{"formula": "TaWMo2C4", "sg": "P-6m2", "xc": "GGA-PBEsol", "N(E) within ~0.2 eV of EF [states/eV per atom]": 0.294}
{"formula": "TiGe₂O₆", "sg": "C2, monoclinic", "case": "-3% (010) biaxial strain", "xc": "HSE", "computed min. direct gap [eV]": 5.993}
{"formula": "ordered MoS₀.₅Se₁.₅", "case": "freestanding sheet, biaxial strain ε∥ = -0.75%", "xc": "PBE0@PBE", "remark": "doubtful", "electron affinity (EA) [eV]": 3.37}
{"formula": "ordered AlP₀.₅As₀.₅", "sg": "R3m, rhombohedral", "case": "-1.5% [0001] uniaxial strain", "xc": "GFN1-xTB (tight binding)", "ΔE vs. the undeformed cell [meV per atom]": 1.690, "uniaxial stress σ (positive in tension) [GPa]": -1.680}